crystal	space group	system	functional	remark	result
Ge<sub>2</sub>STe<sub>3</sub>	Cm	-	rev-vdW-DF2	-	energy of formation -0.1 eV/atom
intermetallic ScPt<sub>2</sub>In	P4/mmm	-	optB88-vdW	doubtful	mean Fermi velocity 5.037 10⁵ m/s
inverse Heusler Mn<sub>2</sub>RuSn	F-43m	keeping the Mn<sub>2</sub>FeSn lattice	PET-OMat-S (machine-learned potential)	-	lowest optical phonon at the zone centre (negative if imaginary) 213.4 cm⁻¹
A15 PbV<sub>3</sub>	-	-	BLYP	-	lowest optical phonon at the zone centre (negative if imaginary) 39.85 cm⁻¹